Computed values

Hf0.5Zr0.5O2 in the polar orthorhombic Pca2_1 structure with Al replacing 3.12% and Ga replacing 3.12% of the cations, charge-balanced by vacancies on 1.56% of the O sites, zero stress, one Hf15Zr15AlGaO63 SQS supercell, coherent switching path through the t-phase
functional: HSE06 on r2SCAN+rVV10 geometries
remark: the tetragonal structure is distorted
theoretical bandgap (at the transition state): 5.14 eV

Gd,Ta co-doped antipolar orthorhombic Pbca HfO2 with 6.25% Gd and 6.25% Ta on the cation sites, fully relaxed Hf28Gd2Ta2O64 supercell, one special quasi-random structure
functional: DFT (PBEsol)
remark: not checked against measurements; 4f levels left out
theoretical bandgap (counting any defect levels): 3.72 eV

antipolar o-HfO2 (Pbca) with Sn substituted at 3.12% of the cation sites, fully relaxed Hf31SnO64 supercell, one special quasi-random structure
functional: HSE06 on r2SCAN+rVV10 geometries
remark: not checked against measurements
theoretical bandgap (counting any defect levels): 5.73 eV

wurtzite GaN with 8.33% Dy on the cation sublattice, fully relaxed Ga44Dy4N48 supercell, one special quasi-random structure
functional: HSE06 on r2SCAN+rVV10 geometries
remark: this method missed its lab check; 4f levels left out
theoretical bandgap (counting any defect levels): 3.21 eV

wurtzite ZnO with 4.17% Be on the cation sublattice, σ = 0, Zn46Be2O48 SQS (one configuration), lowest path found for P reversal of 48 f.u., no constraint on the path
functional: HSE06 on r2SCAN+rVV10 geometries
theoretical bandgap (at the transition state): 2.69 eV

rutile TiO2 with 4 interstitial H and 1 Ti vacancy in 8 formula units, relaxed to zero stress, lowest-energy configuration sampled, SG P1
functional: r2SCAN+rVV10
remark: not checked against measurements
theoretical bandgap: 2.67 eV

HfO2:(Sc,Ta) in the polar Pca2₁ phase, on 12.5% and 12.5% of cation sites respectively, fully relaxed Hf24Sc4Ta4O64 supercell, one special quasi-random structure
functional: DFT (PBEsol)
remark: not checked against measurements
theoretical bandgap (counting any defect levels): 3.61 eV

wurtzite AlN with Zn on 33.3% of the cation sites and Ta on 16.7% of the cation sites, stress-free, one quasi-random Al24Zn16Ta8N48 cell
functional: DFT (PBEsol)
remark: the same calculation in HSE06 missed its lab check
theoretical bandgap (counting any defect levels): 1.20 eV

perovskite BaTiO3 with 6 Zr for Ti in 8 formula units, one quasi-random cell, stress-free, space group P4mm
functional: HSE06 on r2SCAN+rVV10 geometries
remark: not checked against measurements; its symmetry isn't settled
theoretical bandgap: 4.27 eV

MgO:Be (rock salt, 2 Be_Mg in 16 f.u.), one special quasirandom structure, (001) epitaxial film, biaxial misfit strain +1%, P1
functional: HSE06 on r2SCAN+rVV10 geometries
remark: not checked against measurements
theoretical bandgap: 6.31 eV

antiparallel bilayer of GaSe-type AlTe on InSe in AbbA CbbC stacking, registry given bottom first, anions in caps, strained to a shared lattice constant a
functional: HSE06 on r2SCAN+rVV10 geometries
remark: not checked against measurements
theoretical bandgap: 1.65 eV

MgO:Sr (rock salt, 8 Sr_Mg in 16 f.u.), P1, one SQS, σij = 0
functional: DD-PBE0 on r2SCAN+rVV10 geometries
remark: not checked against measurements
theoretical bandgap: 5.31 eV

TiO2:Ca,Ta (rutile, 1 Ca_Ti + 2 Ta_Ti in 16 f.u.), relaxed to zero stress, lowest-energy configuration sampled, SG P1
functional: HSE06 on r2SCAN+rVV10 geometries
remark: not checked against measurements; the rutile cell can't hold a distortion that may lower it
theoretical bandgap: 3.40 eV

zinc-blende AlN co-doped with 8.33% Mg on the cation sublattice and 8.33% O on the anion sublattice, fully relaxed Al44Mg4N44O4 supercell, one special quasi-random structure
functional: DFT-LDA
remark: the same calculation in HSE06 missed its lab check
theoretical bandgap (counting any defect levels): 3.05 eV

monoclinic (P21/c) HfO2 with B on 6.25% of the cation sites and compensating vacancies on 1.56% of the O sites, stress-free, one quasi-random Hf30B2O63 cell
functional: DFT-LDA
remark: not checked against measurements
theoretical bandgap (counting any defect levels): 3.97 eV

perovskite BaTiO3:Hf (6 Hf_Ti per 8 f.u.), one quasi-random cell, stress-free, space group Pmc21
functional: DFT-LDA
remark: not checked against measurements; its symmetry isn't settled
theoretical bandgap: 2.85 eV

tetragonal (P42/nmc) HfO2 with Gd on 6.25% of the cation sites and compensating vacancies on 1.56% of the O sites, clamped to the polar phase's (111) plane at -2% biaxial strain, in its own lowest orientation, one quasi-random Hf30Gd2O63 cell
functional: r2SCAN+rVV10
remark: not checked against measurements; the tetragonal cell is distorted, and is tetragonal only on average; 4f levels left out
theoretical bandgap (counting any defect levels): 4.80 eV

α-PbO2-type TiO2 with 1 Ca for Ti and 1 O vacancy in 8 formula units, lowest arrangement found, stress-free, space group P1
functional: HSE06 on r2SCAN+rVV10 geometries
remark: not checked against measurements; the α-PbO2-type cell is partly reconstructed; the α-PbO2-type cell's phonons weren't tested
theoretical bandgap: 4.23 eV

polar Pca2₁ Hf0.5Zr0.5O2 containing Sc on 12.5% of cation sites together with compensating O-site vacancies on 3.12% of O sites, (001) layer biaxially strained by +2%, one Hf14Zr14Sc4O62 quasirandom cell, no configurational averaging
functional: DFT-LDA
remark: not checked against measurements
theoretical bandgap (counting any defect levels): 3.58 eV

wurtzite Al0.75Sc0.25N with 4.17% Y on the cation sublattice, fully relaxed Al34Sc12Y2N48 supercell, one special quasi-random structure
functional: r2SCAN+rVV10
remark: the same calculation in HSE06 missed its lab check
theoretical bandgap (counting any defect levels): 3.78 eV

perovskite BaZrO3:Ca (4 Ca_Ba per 8 f.u.), one quasi-random cell, stress-free, space group Pm
functional: DD-PBE0 on r2SCAN+rVV10 geometries
remark: not checked against measurements
theoretical bandgap: 5.36 eV

ZrO2 in the polar orthorhombic Pca2_1 structure with Al replacing 6.25% and Y replacing 6.25% of the cations, charge-balanced by vacancies on 3.12% of the O sites, fully relaxed Zr28Al2Y2O62 supercell, one special quasi-random structure
functional: HSE06 hybrid DFT
remark: not checked against measurements; a more distorted form of the stress-free polar phase is lower
theoretical bandgap (counting any defect levels): 5.03 eV

perovskite SrTiO3 with 1 Ti replaced by Ga and 1 O by F in a supercell of 4 formula units, most stable configuration found, stress-free, Pm symmetry
functional: DFT-LDA
remark: not checked against measurements
theoretical bandgap: 1.89 eV

N-doped m-HfO2 (P21/c), 6.25% of anion sites substituted, with 3.12% compensating O vacancies, fully relaxed Hf32O58N4 supercell
functional: HSE06 hybrid DFT
remark: not checked against measurements
theoretical bandgap (counting any defect levels): 4.60 eV